According to SCAN, Au3TaTe4 (P-43m) has a formation enthalpy of -0.3 eV atom⁻¹.
At the AM05 level, CdPb₃Se₂Te₂ (No. 166) (remark: doubtful: it includes the strain energy of another functional's geometry) shows a formation enthalpy of -0.4 eV atom⁻¹.
According to DFT-PBEsol, Ti₄BN₃ (No. 221) has a formation enthalpy of -1.6 eV atom⁻¹.
At the r2SCAN+rVV10 level, Cr₃VSe₃S₃ (No. 1) (remark: not the ground state) shows a formation enthalpy of -1.0 eV atom⁻¹.
According to vdW-DF2, InZn₃LaBa (No. 156) has a formation enthalpy of -0.4 eV atom⁻¹.
At the optB86b-vdW level, hafnium(IV) nitride (Hf₃N₄) (No. 12) (remark: doubtful: it includes the strain energy of another functional's geometry) shows a formation enthalpy of -1.9 eV atom⁻¹.
At the r2SCAN+D3(BJ)-ATM+SOC level, InGaTa₄C₂ (No. 187) shows a formation enthalpy of -0.6 eV atom⁻¹.
At the r2SCAN+SOC level, AcAgPH (No. 129) (remark: doubtful: it includes the strain energy of another functional's geometry) shows a formation enthalpy of -0.8 eV atom⁻¹.
According to MS0, CuBO₂ (No. 122) has a formation enthalpy of -1.5 eV atom⁻¹.
At the PET-OMAD-S (machine-learned potential) level, AgCuLa₄Mg₆ (No. 42) shows a formation enthalpy of -0.1 eV atom⁻¹.
At the DFT-HSE06 level, MoTiTaP₃ (No. 146) (remark: doubtful: it includes the strain energy of another functional's geometry) shows a formation enthalpy of -1.0 eV atom⁻¹.
At the DFT-r2SCAN level, Ag2SnGeBr6 (R3) shows a formation enthalpy of -0.7 eV atom⁻¹.
At the DFT-HSE06 level, GeNb3C3Sn (Amm2) shows a formation enthalpy of 0.4 eV atom⁻¹.
At the DFT-r2SCAN level, CaSiPAs (No. 24) shows a formation enthalpy of -0.7 eV atom⁻¹.
At the SOGGA level, SnHfS₄ (No. 15) (remark: doubtful: it includes the strain energy of another functional's geometry) shows a formation enthalpy of -1.0 eV atom⁻¹.
According to DFT (LDA), NiRhIrHf (No. 47) has a formation enthalpy of -0.7 eV atom⁻¹.